Computed values

| formula | symmetry | case | method | remark | ΔH_f (E_F = E_VBM + E_g/2) [eV] |
|---|---|---|---|---|---|
| WSeS | P-6m2 | S_W center, Wyckoff position 1d (1/3, 2/3, 0.5), most favorable growth conditions for the defect | r²SCAN+rVV10 with HSE06 band edges | further charges may be stable | 3.79 |